First-principles data

At the ωB97X-D3(BJ) level, gaseous Rh(MeCp)(C2H4)2⁺ (doublet, cation of: bis(ethylene)(methylcyclopentadienyl)rhodium) shows a Hirshfeld spin population on each ethylene ligand of 0.09.